Calculated properties

According to SevenNet-l3i5 (machine-learned potential), NaBiF4 [I41/amd] has a heat of formation of -2.6 eV per atom.
According to PET-OMat-S (machine-learned potential), PdNiGa [P4/nmm, #129] has a heat of formation of -0.4 eV per atom.
According to BEEF-vdW, WSnS2Se2 [P-6m2] (remark: doubtful: it relaxed to a cell whose proportions differ from the given one's by over 8%) has a heat of formation of -0.3 eV per atom.
At the optB86b-vdW level, ScZn$_2$ [P-3m1, #164] shows a heat of formation of -0.3 eV per atom.
At the DFT (LDA) level, CsKGaInCl6 [R3] (remark: doubtful: it includes the strain energy of another functional's geometry) shows a heat of formation of -1.6 eV per atom.
At the DFT-PBEsol level, In2Al4N3P3 [Cm] shows a heat of formation of -0.6 eV per atom.
At the MS-PBEl level, ZnNbF6 [P312] (remark: doubtful: a missing or small moment may come from starting with too little spin, or none) shows a heat of formation of -2.5 eV per atom.
According to optB88-vdW, LaIrP [I4$_1$md, #109] has a heat of formation of -1.2 eV per atom.
According to DFT-r2SCAN, Mg$_4$IrCu$_3$ [P4/mmm, #123] has a heat of formation of -0.2 eV per atom.
According to DFT-PBEsol, AuMnSb [P4/nmm, #129] (remark: not the ground state) has a heat of formation of 0.3 eV per atom.
According to vdW-DF3-opt2, CdCu$_4$S$_4$Se [R3m, #160] (remark: doubtful: it includes the strain energy of another functional's geometry) has a heat of formation of -0.3 eV per atom.
At the DFT (LDA) level, SrScPt$_2$Zn [I-4m2, #119] (remark: doubtful: it includes the strain energy of another functional's geometry) shows a heat of formation of -0.8 eV per atom.
At the DFT-PBEsol level, Ag$_2$HgSnSe$_4$ [I-42m, #121] shows a heat of formation of -0.2 eV per atom.
At the DFT-r2SCAN level, CdSiAsP [I212121] shows a heat of formation of -0.2 eV per atom.
At the DFT-HSE06 level, Ag$_3$Bi [Pmmn, #59] shows a heat of formation of 0.0 eV per atom.
At the PET-OMAD-S (machine-learned potential) level, Ca$_4$GeTe$_5$ [I4, #79] shows a heat of formation of -1.3 eV per atom.
At the DFT (LDA) level, ordered Lu$_2$S$_2$Te$_{0.5}$Se$_{0.5}$ [C2/m, #12] (remark: doubtful: it includes the strain energy of another functional's geometry) shows a heat of formation of -1.9 eV per atom.
At the DFT-HSE06 level, Ca$_4$Pd$_4$LiZn [C2/m, #12] shows a heat of formation of -0.7 eV per atom.
According to SCAN, HfPdAl2 [P4/mmm] (remark: doubtful: it includes the strain energy of another functional's geometry) has a heat of formation of -0.7 eV per atom.
At the PET-MAD-S 1.6 (machine-learned potential) level, YSc2InN4 [P-42m] shows a heat of formation of -1.4 eV per atom.
At the DFT-r2SCAN level, PbSn4Te5 [C2/m] shows a heat of formation of -0.3 eV per atom.
At the AM05 level, Mg2HgSeTe2 [Cm] (remark: doubtful: it includes the strain energy of another functional's geometry) shows a heat of formation of -0.7 eV per atom.
At the DFT (LDA) level, Pb2Bi2STe4 [R3m] (remark: doubtful: it includes the strain energy of another functional's geometry) shows a heat of formation of -0.3 eV per atom.
At the DFT (LDA) level, YZnIn$_5$ [P4/mmm, #123] shows a heat of formation of -0.2 eV per atom.